Computed values

When the Va$_{\mathrm{N}}$–Be$_{\mathrm{B}}$ center in BN in F-43m (charge -1, spin 1/2, about Cs symmetry, nucleus: Be with 3 N at 1.67 to 1.70 Å, part of the defect, 2.48 Å from the atom with the most spin) is calculated with r2SCAN on HSE06 geometries, the ⁹Be isotropic hyperfine interaction constant a is 5.95 MHz, the dipolar hyperfine coupling constant T of ⁹Be (A∥ = a$_{iso}$ + 2T) is -0.97 MHz, the ⁹Be quadrupole coupling constant is 0.74 MHz and the local spin population from Voronoi analysis is 0.026 electrons.
We ran r2SCAN on HSE06 geometries on the Mn$_{\mathrm{Ga}}$–Be$_{\mathrm{Ga}}$ center in wurtzite GaN (charge -1, spin 2, about Cs symmetry, nucleus: Be with 4 N at 1.82 to 1.83 Å, part of the defect, 3.13 Å from the atom with the most spin) and found that its ⁹Be isotropic hyperfine interaction constant a is -0.90 MHz, its dipolar hyperfine coupling constant T of ⁹Be (A∥ = a$_{iso}$ + 2T) is -0.35 MHz, its ⁹Be quadrupole coupling constant is 0.10 MHz and its local spin population from Voronoi analysis is 0.014 electrons.
When the S$_{\mathrm{O}}$–Be$_{\mathrm{Ga}}$ center in β-Ga$_{2}$O$_{3}$ in C2/m (charge 0, spin 1/2, on the Ga site with 4 O at a mean 1.84 Å and the O site with 3 Ga at a mean 1.91 Å, about Cs symmetry, nucleus: Be with 3 O at 1.61 to 1.62 Å and 1 S at 2.17 Å, part of the defect, 2.17 Å from the atom with the most spin) is calculated with PBEsol on HSE06 geometries (remark: this charge is never the stable one), the ⁹Be isotropic hyperfine interaction constant a is 1.48 MHz, the dipolar hyperfine coupling constant T of ⁹Be (A∥ = a$_{iso}$ + 2T) is -0.46 MHz, the ⁹Be quadrupole coupling constant is 1.27 MHz and the local spin population from Voronoi analysis is 0.005 electrons.
When the Hf$_{\mathrm{Al}}$–Be$_{\mathrm{Al}}$ center in w-AlN (charge -1, spin 1/2, about C1 symmetry, nucleus: Be with 4 N at 1.77 to 1.94 Å, part of the defect, 2.92 Å from the atom with the most spin) is calculated with r2SCAN on HSE06 geometries, the ⁹Be isotropic hyperfine interaction constant a is -0.78 MHz, the dipolar hyperfine coupling constant T of ⁹Be (A∥ = a$_{iso}$ + 2T) is -0.21 MHz, the ⁹Be quadrupole coupling constant is 0.41 MHz and the local spin population from Voronoi analysis is 0.004 electrons.